{"formula": "NiBr2", "case": "sheet, two layers, turned 180°, Br over a deeper Br", "xc": "HSE06", "maximum local spin moment [μ_B]": 1.536}